First-principles data

When MoW$_{3}$ (space group P2/m, No. 10) (in the unit cell of TiW$_{3}$) is calculated with r2SCAN, the mean nearest-neighbour distance is 2.719 Å and the average nearest-neighbor distance at the 8-coordinate Mo site is 2.741 Å.
We ran r2SCAN on Al$_{5}$AsSb$_{4}$ (space group Imm2, No. 44) (in the unit cell of Ga$_{5}$AsSb$_{4}$) and found that its mean nearest-neighbour distance is 2.577 Å and its average nearest-neighbor distance at the 4-coordinate Al site is 2.617 Å.
When HgZnSn2Sb4 (space group I-4) (+3% shear strain between [110] and [001]) is calculated with r2SCAN, the mean nearest-neighbour distance is 2.716 Å, the shortest Hg–neighbor distance in the first coordination shell is 2.794 Å and the maximum distance from Hg to its first-shell neighbors is 2.808 Å.
When Rb$_{2}$TiBr$_{6}$ (rubidium hexabromotitanate(IV)) (space group I4/m, No. 87) (in the unit cell of Rb$_{2}$ZrBr$_{6}$) is calculated with PBEsol, the mean nearest-neighbour distance is 2.779 Å and the average nearest-neighbor distance at the 6-coordinate Ti site is 2.507 Å.
When A15 V$_{3}$Sn (space group Pm$\bar{3}$n, No. 223) ((001) biaxial strain, ε$_{∥}$ = +1%, ε$_{⊥}$ = 0) is calculated with r2SCAN, the mean nearest-neighbour distance is 2.544 Å, the shortest Sn–neighbor distance in the first coordination shell is 2.770 Å and the maximum distance from Sn to its first-shell neighbors is 2.781 Å.
We ran r2SCAN on scheelite-type strontium molybdate ((001) biaxial strain, ε$_{∥}$ = +1.5%, ε$_{⊥}$ = 0) and found that its mean nearest-neighbour distance is 1.914 Å, its shortest Sr–neighbor distance in the first coordination shell is 2.599 Å and its maximum distance from Sr to its first-shell neighbors is 2.666 Å.
We ran r2SCAN+D3(BJ) on 1T-titanium ditelluride (shear strain of +3% between the [1$\bar{1}$00] and [0001] directions) and found that its mean nearest-neighbour distance is 2.757 Å, its shortest Ti–neighbor distance in the first coordination shell is 2.757 Å and its maximum distance from Ti to its first-shell neighbors is 2.765 Å.
We ran r2SCAN on PbCdSnSe$_{3}$ (space group P3m1, No. 156) (in the unit cell of PbCdSnS$_{3}$) and found that its mean nearest-neighbour distance is 2.842 Å and its average nearest-neighbor distance at the 6-coordinate Se site is 2.878 Å.
We ran PBEsol on Ti$_{2}$TaCu$_{3}$ (space group Pmmm, No. 47) (in the unit cell of Ti$_{2}$TaAl$_{3}$) and found that its mean nearest-neighbour distance is 2.778 Å and its average nearest-neighbor distance at the 12-coordinate Cu site is 2.826 Å.
When tetragonal Be1 P4 Pb1 Sn1 Zn1 (space group No. 82) (at the lattice parameters of BeZnSnPbAs4) is calculated with r2SCAN, the mean nearest-neighbour distance is 2.408 Å and the average nearest-neighbor distance at the 4-coordinate P site is 2.518 Å.
We ran PBEsol on CaAuBi (space group P6$_{3}$mc, No. 186) (in the unit cell of CaAuSb) and found that its mean nearest-neighbour distance is 2.868 Å and its average nearest-neighbor distance at the 10-coordinate Bi site is 3.118 Å.
When NbMo2C (space group Cmcm) (on the lattice of NbV2C) is calculated with r2SCAN, the mean nearest-neighbour distance is 2.236 Å and the average nearest-neighbor distance at the 5-coordinate Mo site is 2.354 Å.
We ran HSE06 on Cd$_{3}$ZnSeTe$_{3}$ (space group R3m, No. 160) ((10$\bar{1}$0) biaxial strain, ε$_{∥}$ = -2.25%, ε$_{⊥}$ = 0) and found that its mean nearest-neighbour distance is 2.659 Å, its shortest Cd–neighbor distance in the first coordination shell is 2.667 Å and its maximum distance from Cd to its first-shell neighbors is 2.789 Å.
We ran r2SCAN on MgZn$_{2}$S$_{3}$ (space group Imm2, No. 44) (in the unit cell of MgZn$_{2}$Se$_{3}$) and found that its mean nearest-neighbour distance is 2.462 Å and its average nearest-neighbor distance at the 4-coordinate S site is 2.495 Å.
When tetragonal BaHfN2 (space group I-42d, no. 122) (at the lattice parameters of BaTiN2) is calculated with r2SCAN, the mean nearest-neighbour distance is 2.164 Å and the average nearest-neighbor distance at the 4-coordinate Hf site is 2.009 Å.
We ran r2SCAN on LiGaGe (space group F$\bar{4}$3m, No. 216) (in the unit cell of LiAlGe) and found that its mean nearest-neighbour distance is 2.585 Å and its average nearest-neighbor distance at the 4-coordinate Ga site is 2.585 Å.
When ZrCr$_{2}$Mn (space group F$\bar{4}$3m, No. 216) (in the unit cell of TiCr$_{2}$Mn) is calculated with r2SCAN (remark: doubtful), the mean nearest-neighbour distance is 2.501 Å and the average nearest-neighbor distance at the 8-coordinate Zr site is 2.501 Å.
We ran r2SCAN on GaAlPAs (space group R3m, No. 160) (in the unit cell of InAlPAs) and found that its mean nearest-neighbour distance is 2.479 Å and its average nearest-neighbor distance at the 4-coordinate Ga site is 2.511 Å.
When YCu$_{5}$Te (space group P4/mmm, No. 123) is calculated with r2SCAN (remark: doubtful: two programs disagree under PBEsol), the mean nearest-neighbour distance is 2.743 Å.
When LaInSe$_{2}$ (space group R3m, No. 160) (in the unit cell of YInSe$_{2}$) is calculated with HSE06, the mean nearest-neighbour distance is 3.006 Å and the average nearest-neighbor distance at the 6-coordinate La site is 2.956 Å.
When VCo$_{3}$Al$_{2}$ (space group P4/mmm, No. 123) (under uniaxial strain of +2.4% in the [001] direction, other dimensions fixed) is calculated with PBEsol, the mean nearest-neighbour distance is 2.462 Å, the shortest Co–neighbor distance in the first coordination shell is 2.456 Å and the maximum distance from Co to its first-shell neighbors is 2.982 Å.
We ran r2SCAN on CsGeTeS$_{2}$ (space group P1, No. 1) (in the unit cell of CsSnTeS$_{2}$) and found that its mean nearest-neighbour distance is 2.525 Å and its average first-shell bond length around the Ge site is 2.499 Å.
When MnAlGe (manganese aluminum germanide) (space group Pnma, No. 62) (in the unit cell of MnAlSi) is calculated with r2SCAN, the mean nearest-neighbour distance is 2.459 Å and the average nearest-neighbor distance at the 14-coordinate Ge site is 2.672 Å.
When CdZnSSe (space group P3m1, No. 156) ((0001) biaxial strain, ε$_{∥}$ = -2.4%, ε$_{⊥}$ = 0) is calculated with HSE06, the mean nearest-neighbour distance is 2.419 Å, the shortest Cd–neighbor distance in the first coordination shell is 2.491 Å and the maximum distance from Cd to its first-shell neighbors is 2.616 Å.